Computed values

## I8BrCl3 (P1, triclinic)
rVV10 results
remark: doubtful
hole effective mass mh* harmonically averaged over directions: 1.965 m0

## AlNaCs2BrF5 (I4mm, tetragonal)
r²SCAN results
crystal density: 3.971 g/cm³
mean nearest-neighbor separation: 2.205 Å
cell length a: 6.632 Å
lattice parameter c: 9.331 Å
average nearest-neighbor distance for fluorine atoms: 1.802 Å
average nearest-neighbor distance for bromine atoms: 2.643 Å

## TiNbSi (I4/mmm, tetragonal), fixed HfTiSi cell
HSE06 results
remark: without LO-TO splitting
highest-frequency Γ mode without LO–TO splitting: 363 cm-1

## NiPtW (I4mm, tetragonal)
r²SCAN results
formation energy from the elements: -0.12 eV atom⁻¹

## Co5Nb (P-62m, hexagonal), fixed MnCo5 cell
PBEsol results
lowest zone-center optical phonon frequency (negative if imaginary): 186.6 cm-1

## ZnNiPtZr (I-4m2, tetragonal)
PET-OMat-S (machine-learned potential) results
lowest zone-center optical phonon frequency (negative if imaginary): 80.82 cm-1

## Ni2PdSn (P4/mmm)
r²SCAN results
calculated bandgap: 0.00 eV

## SnCuSc2 (P4/mmm, tetragonal)
PBEsol results
elastic stiffness coefficient c13: 77.44 GPa
elastic stiffness coefficient c33: 108.3 GPa
elastic stiffness coefficient c44: 50.62 GPa
direction-averaged ωp: 3.285 eV
free-carrier plasma energy in the ab plane: 3.721 eV
c-axis Drude plasma frequency: 2.163 eV

## RhAlF6 (R-3, rhombohedral)
PBEsol results
average volume per atom: 11.2 Å³/atom

## B19 MoRh (Pmma), +4.5% shear strain between [100] and [001]
optB88-vdW results
near-Fermi-level density of states (DOS, window half-width ≈ 0.2 eV): 0.790 states/eV per atom
mean carrier speed at the Fermi energy: 4.789 10⁵ m/s
strain energy: 10.37 meV per atom
shearing stress: 5.088 GPa

## TlS3Cl (R3m, rhombohedral)
LDA results
lowest zone-center optical phonon frequency (negative if imaginary): -103.6 cm-1
average high-frequency dielectric constant: 6.623
zero-frequency electronic refractive index (directional average): 2.574

## Cu2NiSiO4 (P2/m), +1.6% uniaxial strain along [001], other dimensions held
LAK results
total magnetic moment per atom: 0.25 μ_B/atom

## Pt2TiSe4Te2 (P-3m1, trigonal)
LDA (VWN) results
near-Fermi-level density of states (DOS, window half-width ≈ 0.2 eV): 0.484 states/eV per atom
largest local magnetic moment (spin contribution): 0.000 Bohr magnetons

## TaTi3C2N2 (P3m1)
PBEsol results
average volume per atom: 10.4 Å³/atom

## PtIr4Ti (F-43m, cubic)
PBEsol+DMFT results
maximum long-time d-shell magnetic moment in the paramagnetic phase: 0.048 Bohr magnetons
largest equal-time local magnetic moment of any d shell: 1.588 Bohr magnetons
quasi-particle mass in units of the bare band mass: 1.015

## CoY2Ge3 (Cm, monoclinic)
HSE06 results
average volume per atom: 18.9 Å³/atom